Computed values

Task: estimate the r2SCAN with semicore states result for an O atom (bonded to 1 In, 1 Ga and 1 Zn at 1.81 to 2.07 Å) in low-density a-InGaZnO4 (ρ = 4.75 g/cm³) (pristine structure from quench run 8) (remark: such values missed their lab check; a learned potential made the glass).
Answer: nuclear quadrupole coupling constant C_Q of ¹⁷O 5.10 MHz